Computed values

Y3PtIn5(10-10) (space group #189), 12.8-Å-thick slab; DFT-HSE06; work function Φ: 3.69 eV
Zr5In3, (110) surface slab, approximately 8 Å in thickness, {101}-oriented in the parent tetragonal frame, gallium in place of the outermost indium; DFT-PBEsol; work function Φ: 4.05 eV
Fe3As(0001) (space group #194), 8.4-Å-thick slab; DFT-PBEsol; work function Φ: 4.66 eV
MgScCu2Ga2(11-20) (space group #164), 4.2-Å-thick slab; DFT-PBEsol; work function Φ: 4.31 eV